DFT results

Calculations on S2SbTi in R-3m, No. 166 with DFT (r2SCAN) yield an unscreened plasma energy of the conduction electrons of 5.47 eV, a lowest principal unscreened plasma frequency of 4.14 eV, an energy of the lowest plasmon mode of 7.64 eV, a LSPR quality factor −ε′/ε″ (λ = 633 nm) of 0.49, an absorptance averaged over the solar spectrum in the opaque limit of 39 % and a luminous transmittance of a 10 nm thick film of 43 %.

Calculations on CaRuSn4 in I4/mcm, No. 140 with DFT (r2SCAN) yield a Fermi-level DOS including spin-orbit effects of 0.30 per eV per atom.

Calculations on Br8Ge2MnTl in P-1, No. 2 with r2SCAN+U+rVV10 yield a volume magnetization μ_0M of 0.13 T.

With r2SCAN+rVV10, we obtain for Br5CLa3 in P-1, No. 2 a calculated E_g of 0.36 eV.